DFT results

DD-r²SCAN + one-dimensional multiphonon theory with HSE06 coupling run on monoclinic HfO2 [P21/c], As on Hf's site, net spin 1 μB at charge -4 and 0 μB at charge -5 (remark: it has rearranged away from the named sites; one charge is never the lowest (negative U); the repulsion is overstated; such values missed their lab check badly, and real capture can be far faster) finished: direct NMP electron capture cross section, 300 K, charge state -4 = 2.1e-23 cm²
HSE06 + one-dimensional multiphonon theory run on GaN (gallium mononitride), substitutional silicon on the nitrogen site, net spin 1 μB at charge 0 and 0 μB at charge -1 (remark: other routes probably dominate; such values missed their lab check badly, and real capture can be far faster) finished: direct NMP electron capture cross section, 300 K, charge state 0 = 3.4e-22 cm², direct NMP electron capture cross section, 150 K, charge state 0 = 1.3e-22 cm², direct NMP electron capture cross section, 450 K, charge state 0 = 1e-21 cm², direct multiphonon rate coefficient for electron capture at room temperature into the defect with initial charge q = 0 = 8.8e-15 cm³/s, thermal activation energy of σn near 300 K, electron capture at q = 0 = 0.06 eV
HSE06 + one-dimensional multiphonon theory run on β-trisilicon tetranitride, substitutional phosphorus on the nitrogen site, on the N site with 3 Si neighbours at a mean 1.74 Å, net spin 1 μB at charge -1 and 0 μB at charge -2, in a metastable form at charge -1 (remark: one charge is never the lowest (negative U); depends on where the coupling is taken; such values missed their lab check badly, and real capture can be far faster) finished: direct NMP electron capture cross section, 300 K, charge state -1 = 9.8e-19 cm², direct NMP electron capture cross section, 150 K, charge state -1 = 5.6e-20 cm², direct NMP electron capture cross section, 450 K, charge state -1 = 5.6e-18 cm², direct multiphonon rate coefficient for electron capture at room temperature into the defect with initial charge q = -1 = 1.4e-11 cm³/s, thermal activation energy of σn near 300 K, electron capture at q = -1 = 0.11 eV
DD-r²SCAN + one-dimensional multiphonon theory with HSE06 coupling run on Si (elemental silicon), substitutional boron dopant paired with a substitutional indium dopant, net spin 1 μB at charge -1 and 0 μB at charge -2 (remark: the pair isn't bound at some charges; from an extrapolated curve; other routes probably dominate; such values missed their lab check badly, and real capture can be far faster) finished: direct multiphonon hole capture cross-section at room temperature, charge state -2 = 5.2e-19 cm²
DD-r²SCAN + one-dimensional multiphonon theory with HSE06 coupling run on 4H-carborundum, substitutional copper on the silicon site, on the hexagonal site of Si, net spin 2 μB at charge +1 and 3 μB at charge 0 (remark: the spin is unsure; such values missed their lab check badly, and real capture can be far faster) finished: direct multiphonon hole capture cross-section at room temperature, charge state 0 = 1.8e-14 cm²
r²SCAN + one-dimensional multiphonon theory with HSE06 coupling run on InGaZnO4 (indium gallium zinc oxide) [P2/m, No. 10], substitutional nitrogen on the oxygen site, with its cations ordered, on the O site with 2 Ga + 2 Zn neighbours at a mean 1.99 Å, net spin 1 μB at charge +2 and 2 μB at charge +1, in a metastable form at charge +1 (remark: one charge is never the lowest (negative U); a lower electronic state was found; one charge would lose its carrier to a band; other routes probably dominate; such values missed their lab check badly, and real capture can be far faster) finished: direct multiphonon hole capture cross-section at room temperature, charge state +1 = 4.3e-24 cm²
DD-r²SCAN + one-dimensional multiphonon theory with HSE06 coupling run on beta-gallium sesquioxide [C2/m, No. 12], substitutional magnesium on the gallium site, on the Ga site with 6 O neighbours at a mean 2.00 Å, net spin 1 μB at charge 0 and 0 μB at charge -1 (remark: the carrier changes its orbital on the way; the host also self-traps holes; this level is far from its measurements; from an extrapolated curve; near or past the s-wave limit, so it only shows fast capture; such values missed their lab check badly, and real capture can be far faster) finished: direct multiphonon hole capture cross-section at room temperature, charge state -1 = 1.5e-12 cm²
HSE06 + one-dimensional multiphonon theory run on alpha-quartz SiO2 [P3221], B on Si's site, net spin 2 μB at charge +1 and 1 μB at charge 0, in a metastable form at charge +1 (remark: the same atoms are lower as another defect; the carrier changes its orbital on the way; from an extrapolated curve; near or past the s-wave limit, so it only shows fast capture; such values missed their lab check badly, and real capture can be far faster) finished: direct multiphonon hole capture cross-section at room temperature, charge state 0 = 1.8e-19 cm², direct multiphonon hole capture cross-section at 150 K, charge state 0 = 7.6e-23 cm², direct multiphonon hole capture cross-section at 450 K, charge state 0 = 3.5e-18 cm², direct multiphonon hole capture coefficient at room temperature for the defect in charge state 0 = 1e-12 cm³/s, activation energy of the hole capture cross section near 300 K for charge state 0 = 0.22 eV